ωB97X-D3(BJ) predicts that gaseous GaMe3(py)⁺ (doublet, cation of: trimethyl(pyridine)gallium) has a θ_max(C–Ga–N) of 108 deg.